Simulation summary

Crystal & Space group & Method & Result \\
\hline
B$_{4}$Fe$_{2}$Hf & Immm, #71 & r2SCAN & density 8.63 g/cc; signed distance to the hull of all other phases (positive above) 129 meV/atom; cohesive energy per atom 6.26 eV per atom; density of states at the Fermi level 0.28 per eV per atom \\
KBaZnAlTe4 & I222 & r²SCAN+rVV10 & density 5.18 g/cc; signed distance to the hull of all other phases (positive above) 35 meV/atom; cohesive energy per atom 3.43 eV per atom \\
Li5Mo7Si4N18 & P3m1 & PBEsol & density 5.30 g/cc; signed distance to the hull of all other phases (positive above) 64 meV/atom; density of states at the Fermi level 0.39 per eV per atom \\
Ba5V3O12F & P63/m & r2SCAN & density 4.69 g/cc; signed distance to the hull of all other phases (positive above) -3 meV/atom; cohesive energy per atom 6.02 eV per atom \\
Hf8Zr8C12F9 & P-3m1 & r2SCAN & density 8.56 g/cc; signed distance to the hull of all other phases (positive above) 61 meV/atom; cohesive energy per atom 7.18 eV per atom; density of states at the Fermi level 0.12 per eV per atom \\
CsLuTe$_{2}$ & P6$_{3}$/mmc, #194 & r²SCAN+rVV10 & density 6.26 g/cc; signed distance to the hull of all other phases (positive above) -75 meV/atom; cohesive energy per atom 4.17 eV per atom \\
C$_{3}$Nb$_{2}$Sc & P$\bar{3}$m1, #164 & r2SCAN & density 6.37 g/cc; signed distance to the hull of all other phases (positive above) 7 meV/atom; cohesive energy per atom 7.35 eV per atom; density of states at the Fermi level 0.27 per eV per atom \\
Ca$_{2}$InLiSi$_{2}$ & Pnma, #62 & r2SCAN & density 3.25 g/cc; signed distance to the hull of all other phases (positive above) 6 meV/atom; cohesive energy per atom 3.45 eV per atom \\